Computed values

At the MACE-MPA-0+D3(BJ) (machine-learned potential) level, As replacing Ti in orthorhombic barium metatitanate (1-in-6 replacement) shows a substitution energy of 6.20 eV. At the r²SCAN+D3(BJ) level, Sb substituting for Te in ZrOTe [P4/nmm] (1 in 8) shows a substitution energy of 1.55 eV. According to AM05, C replacing As (site 6 of 6) in GaAl$_{3}$B$_{2}$As$_{6}$ [P3m1] (1-in-18 replacement) (remark: doubtful: it includes the strain energy of another functional's geometry) has a substitution energy of 1.29 eV. At the r2SCAN meta-GGA level, Hf substituting for Sr in SrAl4O7 [C2/c] (1 in 4) (remark: doubtful: two programs disagree under PBEsol) shows a substitution energy of 5.48 eV. At the HSE06 hybrid DFT level, Co replacing Ge in Sc$_{3}$GeS$_{2}$ [P$\bar{3}$m1] (1-in-4 replacement) shows a substitution energy of 2.74 eV. According to OFR2, C replacing O (1-fold site) in tetragonal lead(II) titanate (1-in-18 replacement) (remark: doubtful: it includes the strain energy of another functional's geometry) has a substitution energy of 7.68 eV. According to r²SCAN+D3(BJ), Sn replacing As in Cu$_{2}$AsO$_{4}$ [I4$_{1}$/amd] (1-in-4 replacement) (remark: doubtful: it includes the strain energy of another functional's geometry) has a substitution energy of -0.86 eV. According to PET-OMat-S (machine-learned potential), Ge substituting for Al (next to 1 Ni and 7 Ru) in Ru6NiAl7 [R-3] (1 in 14) has a substitution energy of 0.43 eV.